YHf3N4 in P63/mmc, dilute Zr solute | DFT-r2SCAN | solution energy of Zr: -1.78 eV | E_sol(Zr) at the solubility limit: 0.03 eV | lattice volume change per dissolved zirconium atom: 1.4 Å^3
tetragonal WSi2 in I4/mmm, dilute Zr solute | DFT-r2SCAN | solution energy of Zr: -0.30 eV | E_sol(Zr) at the solubility limit: 1.68 eV | lattice volume change per dissolved zirconium atom: 7.6 Å^3
V3GaC in Cmcm, dilute Zr solute | DFT-r2SCAN | solution energy of Zr: 0.18 eV | E_sol(Zr) at the solubility limit: 1.18 eV | lattice volume change per dissolved zirconium atom: 8.5 Å^3
V₂FeB₂ in No. 127, dilute Zr impurity | DFT-r2SCAN | solution energy of Zr: 0.44 eV | E_sol(Zr) at the solubility limit: 1.70 eV | lattice volume change per dissolved zirconium atom: 8.9 Å^3
NiPdSi2 in Pmc21, dilute Zr solute | DFT-r2SCAN | solution energy of Zr: -0.13 eV | E_sol(Zr) at the solubility limit: 2.16 eV | lattice volume change per dissolved zirconium atom: 8.2 Å^3